Calculated properties

Formula & Symmetry & System & Theory & Remark & Result \\
\hline
Rb₂K₂HgP₂ & R-3m & indium dopant on a mercury site, 1 of 4 replaced & LDA & doubtful & total spin moment ms of the cell 0.238 Bohr magnetons; largest atomic spin magnetic moment 0.022 Bohr magnetons \\
Ca₅Ge₃ & I4/mcm & neutral calcium vacancy (5-fold site), calculated in a cell of 32 atoms & HSE06 & doubtful: the average over energy may be far from the value at the Fermi level itself, and can even change the other way & D(E) averaged from about 0.4 eV below to about 0.4 eV above EF 0.401 states/eV per atom \\
Sc₂FeCo₃ & - & thin film exposing the (10-10) face, thickness t ≈ 8 Å (ordered-cell indices), Nb substitution at the outermost Sc sites & r²SCAN & - & magnetic moment per atom 0.90 Bohr magnetons per atom \\
Pt₉ZnIn₂ & P4/mmm & neutral indium antisite on the platinum site (site 3 of 4), calculated in a cell of 24 atoms & OFR2 & - & D(E) averaged from about 0.4 eV below to about 0.4 eV above EF 0.592 states/eV per atom \\
(11-20)-oriented KZn₄P₃ surface & R-3m & film thickness 4.0 Å & GGA-PBEsol & - & ionisation energy 4.31 eV \\
ordered AlP₀.₅As₀.₂₅Sb₀.₂₅ & P3m1 & neutral arsenic antisite on the antimony site, calculated in a cell of 72 atoms & M11 & - & computed widest DOS gap near the Fermi level EF 5.580 eV; computed energy gap between occupied and unoccupied states 5.580 eV \\
V₃NiO₈ & C2 & neutral hydrogen interstitial defect, calculated in a cell of 24 atoms & GGA-PBEsol & - & maximum change in position of a host atom 0.413 Å \\
CdHg₂Zn₃S₆ & P3m1 & boron dopant on a zinc site (site 2 of 3), 1 of 9 replaced & GGA-PBEsol & doubtful & substitution energy E_sub 2.91 eV \\